First-principles data

formula; space group; functional; result
InAl4CuO8; R3m; LDA; volume 9.7 Å³ per atom
AuLi2I; Fm-3m; SevenNet-l3i5 (machine-learned potential); formation energy per atom -0.59 eV per atom